{"formula": "gaseous Ga2(NiPr2)2H4 in the saturated vapor over solid Ga2(NiPr2)2H4", "case": "molecular crystal, space group C2/c, 2 formula units per primitive cell, hypothetical packing copied from the Al analogue", "xc": "r²SCAN+rVV10//rev-vdW-DF2", "remark": "the same calculation in rev-vdW-DF2 missed its lab check on differences between like compounds; melting and decomposition are ignored; a very soft mode may overstate the entropy and pressure", "mole fraction x at the 1 Torr vapor-pressure temperature": 0.97}
{"formula": "gaseous Ta2I10 in the saturated vapor over solid Ta2I10", "case": "molecular crystal, space group P-1, 1 formula unit per primitive cell, hypothetical packing copied from the Nb analogue", "xc": "r²SCAN+rVV10//rev-vdW-DF2", "remark": "the same calculation in rev-vdW-DF2 missed its lab check on differences between like compounds; melting and decomposition are ignored; the crystal's vibrations may need more k-points", "mole fraction x at the 1 Torr vapor-pressure temperature": 1.8e-06}
{"formula": "gaseous Al2(C4H10NO)2(Me)4 in the saturated vapor over solid Al2(C4H10NO)2(Me)4 (C4H10NO has SMILES CNCCC[O-])", "case": "molecular crystal, space group P21/c, 2 formula units per primitive cell", "xc": "r²SCAN-D4//rev-vdW-DF2", "remark": "the same calculation in rev-vdW-DF2 missed its lab check on differences between like compounds; melting and decomposition are ignored; this method overstates metal-organics' vapor pressures, on average over tenfold", "mole fraction x at the 1 Torr vapor-pressure temperature": 0.59}
{"formula": "gaseous Ti2(C6H18N4Si)2(NMe2)4 in the saturated vapor over solid Ti2(C6H18N4Si)2(NMe2)4 (C6H18N4Si has SMILES CN(C)[Si]([N-2])(N(C)C)N(C)C)", "case": "molecular crystal, space group P-1, 1 formula unit per primitive cell", "xc": "PBE0-D4//rev-vdW-DF2", "remark": "the same calculation in rev-vdW-DF2 missed its lab check on differences between like compounds; melting and decomposition are ignored; this method overstates metal-organics' vapor pressures, on average over tenfold", "mole fraction x at the 1 Torr vapor-pressure temperature": 1}
{"formula": "gaseous Al2(NEt2)2H4 in the saturated vapor over solid Al2(NEt2)2H4", "case": "molecular crystal, space group P21/c, 2 formula units per primitive cell", "xc": "PBE0-D4//rev-vdW-DF2", "remark": "the same calculation in rev-vdW-DF2 missed its lab check on differences between like compounds; melting and decomposition are ignored; this method overstates metal-organics' vapor pressures, on average over tenfold; a very soft mode may overstate the entropy and pressure", "mole fraction x at the 1 Torr vapor-pressure temperature": 1}
{"formula": "gaseous GaC4H12NO in the saturated vapor over solid Ga2(C2H6NO)2(Me)4 (C2H6NO has SMILES CN(C)[O-])", "case": "molecular crystal, space group P21/c, 2 formula units per primitive cell", "xc": "r²SCAN+rVV10//rev-vdW-DF2", "remark": "the same calculation in rev-vdW-DF2 missed its lab check on differences between like compounds; melting and decomposition are ignored", "mole fraction x at the 1 Torr vapor-pressure temperature": 7.6e-05}
{"formula": "gaseous Ga2(NMe2)4(Me)2 in the saturated vapor over solid Ga2(NMe2)4(Me)2", "case": "molecular crystal, space group P21/c, 4 formula units per primitive cell, an ordered model of a disordered crystal", "xc": "r²SCAN+rVV10//rev-vdW-DF2", "remark": "the same calculation in rev-vdW-DF2 missed its lab check on differences between like compounds; melting and decomposition are ignored", "mole fraction x at the 1 Torr vapor-pressure temperature": 1}
{"formula": "gaseous SnF2 in the saturated vapor over solid Sn2F4", "case": "molecules joined by long bonds, space group C2/c, 4 formula units per primitive cell", "xc": "PBE0-D4//rev-vdW-DF2", "remark": "the same calculation in rev-vdW-DF2 missed its lab check on differences between like compounds; melting and decomposition are ignored", "mole fraction x at the 1 Torr vapor-pressure temperature": 0.53}
{"formula": "gaseous GaC4Cl2H10NO in the saturated vapor over solid Ga2(dmae)2Cl4", "case": "molecular crystal, space group P21/c, 2 formula units per primitive cell", "xc": "PBE0-D4//rev-vdW-DF2", "remark": "the same calculation in rev-vdW-DF2 missed its lab check on differences between like compounds; melting and decomposition are ignored; this method overstates metal-organics' vapor pressures, on average over tenfold", "mole fraction x at the 1 Torr vapor-pressure temperature": 0.26}
{"formula": "gaseous Mo2O2Cl8 in the saturated vapor over solid Mo2O2Cl8", "case": "molecular crystal, space group P-1, 1 formula unit per primitive cell", "xc": "rev-vdW-DF2", "remark": "this method missed its lab check on differences between like compounds; melting and decomposition are ignored; this functional's sublimation energies depend on the pseudopotentials", "mole fraction x at the 1 Torr vapor-pressure temperature": 1.8e-06}
{"formula": "gaseous LiC4H9O in the saturated vapor over solid Li8(OtBu)8", "case": "molecular crystal, space group I-4, 1 formula unit per primitive cell", "xc": "rev-vdW-DF2", "remark": "this method missed its lab check on differences between like compounds; melting and decomposition are ignored; this method overstates metal-organics' vapor pressures, on average over tenfold; the crystal's structure is less sure, from a coarse mesh; this functional's sublimation energies depend on the pseudopotentials", "mole fraction x at the 1 Torr vapor-pressure temperature": 2.2e-08}
{"formula": "gaseous GaC3H7S2 in the saturated vapor over solid Ga2(C2H4S2)2(Me)2 (C2H4S2 has SMILES [S-]CC[S-])", "case": "molecular crystal, space group P-1, 1 formula unit per primitive cell", "xc": "PBE0-D4//rev-vdW-DF2", "remark": "the same calculation in rev-vdW-DF2 missed its lab check on differences between like compounds; melting and decomposition are ignored; this method overstates metal-organics' vapor pressures, on average over tenfold; a free molecule has an imaginary mode", "mole fraction x at the 1 Torr vapor-pressure temperature": 0.088}
{"formula": "gaseous Sb2Cl10 in the saturated vapor over solid Sb2Cl10 (SMILES [Cl][Sb-]1([Cl])([Cl])([Cl])[Cl+][Sb-]([Cl])([Cl])([Cl])([Cl])[Cl+]1)", "case": "molecular crystal, space group P21/c, 4 formula units per primitive cell", "xc": "r²SCAN-D4//rev-vdW-DF2", "remark": "the same calculation in rev-vdW-DF2 missed its lab check on differences between like compounds; melting and decomposition are ignored", "mole fraction x at the 1 Torr vapor-pressure temperature": 7.9e-07}
{"formula": "gaseous ZnC12H24N2S4 in the saturated vapor over solid Zn2(C6H12NS2)4 (C6H12NS2 has SMILES CCN(C(=S)[S-])C(C)C)", "case": "molecular crystal, space group P21/c, 2 formula units per primitive cell", "xc": "r²SCAN+rVV10//rev-vdW-DF2", "remark": "the same calculation in rev-vdW-DF2 missed its lab check on differences between like compounds; melting and decomposition are ignored", "mole fraction x at the 1 Torr vapor-pressure temperature": 1}
{"formula": "gaseous GaC5H12N in the saturated vapor over solid Ga2(C5H10N)2H4 (C5H10N has SMILES C1CC[N-]CC1)", "case": "molecular crystal, space group P21/c, 2 formula units per primitive cell", "xc": "r²SCAN+rVV10//rev-vdW-DF2", "remark": "the same calculation in rev-vdW-DF2 missed its lab check on differences between like compounds; melting and decomposition are ignored", "mole fraction x at the 1 Torr vapor-pressure temperature": 7.9e-08}
{"formula": "gaseous W2(O2CCF3)4 in the saturated vapor over solid W2(O2CCF3)4", "case": "molecules joined by long bonds, space group P-1, 1 formula unit per primitive cell, hypothetical packing copied from the Mo analogue", "xc": "rev-vdW-DF2", "remark": "this method missed its lab check on differences between like compounds; melting and decomposition are ignored; this method overstates metal-organics' vapor pressures, on average over tenfold; a very soft mode may overstate the entropy and pressure; this functional's sublimation energies depend on the pseudopotentials", "mole fraction x at the 1 Torr vapor-pressure temperature": 1}
{"formula": "gaseous ZnC10H23NO in the saturated vapor over solid Zn2(C8H18NO)2(Et)2 (C8H18NO has SMILES CC(CC(C)(C)[O-])N(C)C)", "case": "molecular crystal, space group P-1, 1 formula unit per primitive cell", "xc": "rev-vdW-DF2", "remark": "this method missed its lab check on differences between like compounds; melting and decomposition are ignored; this method overstates metal-organics' vapor pressures, on average over tenfold; this functional's sublimation energies depend on the pseudopotentials", "mole fraction x at the 1 Torr vapor-pressure temperature": 0.051}
{"formula": "gaseous Hf2(C6H18N4Si)2(NMe2)4 in the saturated vapor over solid Hf2(C6H18N4Si)2(NMe2)4 (C6H18N4Si has SMILES CN(C)[Si]([N-2])(N(C)C)N(C)C)", "case": "molecular crystal, space group P21/c, 2 formula units per primitive cell", "xc": "rev-vdW-DF2", "remark": "this method missed its lab check on differences between like compounds; melting and decomposition are ignored; this method overstates metal-organics' vapor pressures, on average over tenfold; this functional's sublimation energies depend on the pseudopotentials", "mole fraction x at the 1 Torr vapor-pressure temperature": 1}
{"formula": "gaseous Al2(OSiMe3)2Cl4 in the saturated vapor over solid Al2(OSiMe3)2Cl4", "case": "molecular crystal, space group P21/c, 2 formula units per primitive cell", "xc": "r²SCAN-D4//rev-vdW-DF2", "remark": "the same calculation in rev-vdW-DF2 missed its lab check on differences between like compounds; melting and decomposition are ignored; this method overstates metal-organics' vapor pressures, on average over tenfold", "mole fraction x at the 1 Torr vapor-pressure temperature": 1}
{"formula": "gaseous Zr2(NMe2)8 in the saturated vapor over solid Zr2(NMe2)8", "case": "molecular crystal, space group C2/c, 2 formula units per primitive cell, hypothetical packing copied from the Hf analogue", "xc": "rev-vdW-DF2", "remark": "this method missed its lab check on differences between like compounds; melting and decomposition are ignored; this method overstates metal-organics' vapor pressures, on average over tenfold; a very soft mode may overstate the entropy and pressure; this functional's sublimation energies depend on the pseudopotentials", "mole fraction x at the 1 Torr vapor-pressure temperature": 1.5e-10}
{"formula": "gaseous Al3(OMe)3Cl6 in the saturated vapor over solid Al3(OMe)3Cl6", "case": "molecular crystal, space group P21/c, 4 formula units per primitive cell", "xc": "r²SCAN+rVV10//rev-vdW-DF2", "remark": "the same calculation in rev-vdW-DF2 missed its lab check on differences between like compounds; melting and decomposition are ignored", "mole fraction x at the 1 Torr vapor-pressure temperature": 1}
{"formula": "gaseous Cu2C4H6O4 in the saturated vapor over solid Cu(OAc)", "case": "chain structure, space group P21/m, 4 formula units per primitive cell", "xc": "rev-vdW-DF2", "remark": "this method missed its lab check on differences between like compounds; melting and decomposition are ignored; this method overstates metal-organics' vapor pressures, on average over tenfold; a free molecule has an imaginary mode; this functional's sublimation energies depend on the pseudopotentials", "mole fraction x at the 1 Torr vapor-pressure temperature": 1}
{"formula": "gaseous Ga3(NMe2)3H6 in the saturated vapor over solid Ga3(NMe2)3H6", "case": "molecular crystal, space group P21/c, 4 formula units per primitive cell", "xc": "r²SCAN+rVV10//rev-vdW-DF2", "remark": "the same calculation in rev-vdW-DF2 missed its lab check on differences between like compounds; melting and decomposition are ignored", "mole fraction x at the 1 Torr vapor-pressure temperature": 1}
{"formula": "gaseous GaI3 in the saturated vapor over solid Ga2I6", "case": "molecular crystal, space group P21/c, 2 formula units per primitive cell", "xc": "PBE0-D4//rev-vdW-DF2", "remark": "the same calculation in rev-vdW-DF2 missed its lab check on differences between like compounds; melting and decomposition are ignored", "mole fraction x at the 1 Torr vapor-pressure temperature": 0.98}